Simulation summary

compound; symmetry; functional; result
CsIr₂Si₂; I4/mmm; r2SCAN; volume 24.3 Å³ per atom
Ca₂HgGa; P2₁/m; r2SCAN; "shear modulus 21 GPa; Young's modulus 53 GPa"